DFT results

formula, symmetry, theory, result
triclinic Cl1 Mn1 O6 Se2 Sm1, "P-1, #2", r²SCAN+U, nearest neighbours (Se–O) 1.70 Å; nearest neighbours (Mn–O) 2.16 Å; nearest neighbours (Sm–O) 2.36 Å; nearest neighbours (Mn–Cl) 2.65 Å
tetragonal Al1 Co1 Pt6, "P4/mmm, #123", r²SCAN, nearest neighbours (Co–Pt) 2.74 Å; nearest neighbours (Pt–Al) 2.74 Å; nearest neighbours (Pt–Pt) 2.74 Å
GdOsIrSi2, I-4m2, r²SCAN, nearest neighbours (Ir–Si) 2.39 Å; nearest neighbours (Os–Si) 2.39 Å; nearest neighbours (Gd–Si) 3.18 Å
orthorhombic Cu2 Ga1 Sc6, "Immm, #71", r²SCAN, nearest neighbours (Cu–Cu) 2.37 Å; nearest neighbours (Sc–Cu) 2.59 Å; nearest neighbours (Sc–Ga) 2.83 Å
tetragonal Ac2 O10 Ti3 Tl2, "I4/mmm, #139", r²SCAN+rVV10, nearest neighbours (Ti–O) 1.74 Å; nearest neighbours (Ac–O) 2.61 Å; nearest neighbours (Tl–O) 2.80 Å
tetragonal F1 N2 Ti2, "I4/mmm, #139", r²SCAN, nearest neighbours (Ti–F) 1.98 Å; nearest neighbours (Ti–N) 2.07 Å
orthorhombic Mn1 Rh3 Ti2, "Cmmm, #65", r²SCAN, nearest neighbours (Ti–Rh) 2.61 Å; nearest neighbours (Mn–Rh) 2.67 Å
tetragonal Mg2 Ru2 Si1, "P4/mbm, #127", r²SCAN, nearest neighbours (Ru–Si) 2.35 Å; nearest neighbours (Mg–Ru) 2.70 Å
orthorhombic Ba3 In1 Sb3, "Pnma, #62", r²SCAN+rVV10, nearest neighbours (In–Sb) 2.90 Å; nearest neighbours (Ba–Sb) 3.41 Å
monoclinic ordered CuBSe0.5S1.5, "C2, #5", r²SCAN, nearest neighbours (B–S) 1.95 Å; nearest neighbours (B–Se) 2.08 Å; nearest neighbours (Cu–S) 2.25 Å
tetragonal Bi1 Na1 O1 Sr2, "P4/mmm, #123", r²SCAN+rVV10, nearest neighbours (Na–O) 2.41 Å; nearest neighbours (Sr–O) 2.54 Å; nearest neighbours (Sr–Bi) 3.50 Å
hexagonal Ge2 P1 Ru3 Sc3, "P-62m, #189", r²SCAN, nearest neighbours (Ru–P) 2.38 Å; nearest neighbours (Ru–Ge) 2.67 Å; nearest neighbours (Sc–Ge) 2.72 Å
tetragonal Ga3 Ir4 Zr1, "P4/mmm, #123", r²SCAN, nearest neighbours (Ir–Ga) 2.62 Å; nearest neighbours (Zr–Ir) 2.78 Å
Nb8Co2PdSb4, I-42m, r²SCAN, nearest neighbours (Co–Co) 2.47 Å; nearest neighbours (Nb–Co) 2.59 Å; nearest neighbours (Pd–Sb) 2.63 Å
tetragonal Al7 Ca6 F1 O16, "I-42d, #122", r²SCAN, nearest neighbours (Al–O) 1.73 Å; nearest neighbours (Ca–F) 2.29 Å; nearest neighbours (Ca–O) 2.33 Å
monoclinic Ag1 Rh2 Sr4, "Cm, #8", r²SCAN, nearest neighbours (Rh–Rh) 2.51 Å; nearest neighbours (Rh–Ag) 2.68 Å; nearest neighbours (Sr–Rh) 2.93 Å; nearest neighbours (Sr–Ag) 3.18 Å